Simulation summary

compound & system & method & remark & Zr-site ECoN & maximum displacement of zirconium atoms from their ideal sites [angstrom] & average Y bond length [angstrom] & d_min of Y bonds [angstrom] & Y-site ECoN & maximum displacement of yttrium atoms from their ideal sites [angstrom] \\
\hline
Y/F co-doped SrZrO3 perovskite (1 Y replacing Zr and 1 F replacing O per 8 f.u.) & lowest arrangement found, stress-free, space group P1 & r²SCAN+rVV10 & not checked against measurements & 5.9 & 0.13 & 2.204 & 2.161 & 5.9 & 0.07 \\